Calculated properties

LiLa2O3H in Immm, (010) surface, 3.7 Å film
functional: PBEsol
electron affinity (EA): 1.1 eV

Ba4SbTe2Br in I4/mmm, (100) surface, 3.4 Å film
functional: PBEsol
electron affinity (EA): 2.2 eV